## cadmium zinc telluride (CdZnTe2), (110)-oriented film, t ≈ 9 Å, outermost Te atoms replaced with Se
PBEsol results
ionization potential (IP): 5.47 eV

## trigonal Cd2SSe (11-20) [P3m1], t_film = 8.4 Å
HSE06@PBE results
computed band-gap energy: 2.52 eV

## ZrTiC2 [R-3m], P substituting for C, 25% P
LAK results
DOS near EF (about ±0.4 eV): 0.180 states/eV per atom

## rhombohedral Hg2SeTe (11-20) [R3m], t_film = 9.0 Å
PBE results
electron affinity χ: 4.42 eV

## TaNbC [P3m1], neutral Ta interstitial, 27-atom cell
LDA results
DOS near EF (about ±0.4 eV): 0.411 states/eV per atom

## trigonal indium aluminum nitride (InAlN2) [P3m1], (11-20) surface, t_film = 8.2 Å
PBE0@PBE results
ionization potential (IP): 6.45 eV

## zincblende SiGe (110) [F-43m], 7.8-Å-thick slab passivated with hydrogen
PBE0@PBE results
ionization potential (IP): 5.22 eV

## monoclinic hafnium platinum sulfide (HfPtS4) [P2/m], two-dimensional crystal, 3 monolayers
PBE+D3(BJ) results
remark: doubtful: the cells may differ in a second way, such as a distortion that only some of them made, so their differences needn't come from the stated change
computed smallest valence-to-conduction band gap at the same k-point: 1.057 eV

## tetragonal magnesium zinc oxide (Mg2ZnO3) [I4/mmm], (001) surface, t_film = 6.3 Å
rigid-ion Morse (force field) results
surface energy σ: 1.10 J/m2

## monoclinic Pt2GeSi [P21/m]
PET-OMAD-S (machine-learned potential) results
min. optical phonon freq. at Γ (imag. as negative): 31.04 cm⁻¹

## rhombohedral Hf2Ti3CN4 [R-3m], Nb_Ti center (site 2 of 2), 1 out of 12
PBEsol results
DOS near EF (about ±0.4 eV): 0.350 states/eV per atom

## trigonal YCuOTe (11-20) [P3m1], t_film = 8.0 Å
PBE results
surface energy σ: -0.14 J/m2

## trigonal scandium indium gallium oxide (ScInGa2O6) [P-3m1], (10-10) surface, t_film = 11.5 Å
PBEsol results
computed band-gap energy: 1.85 eV

## cubic Sc4CN3 [Pm-3m]
PBE results
compression modulus: 186 GPa

## tetragonal lithium calcium nitride (Li4CaN2) [I41/amd], (110) surface, t_film = 6.6 Å
PBEsol results
avg. NN distance rNN: 1.947 Å
extent of the slab's atomic coordinates along the surface normal: 5.216 Å
separation of the closest pair of atoms: 1.810 Å

## tetragonal intermetallic AgCu [P4/nmm], Cd_Cu center, 25% Cd doping
r2SCAN results
length of lattice vector a: 2.845 Å
unit-cell parameter c: 7.671 Å
⟨dNN⟩ (dopant site, 12-fold coordination): 2.785 Å
lattice volume change on a per-atom basis: 7.750 %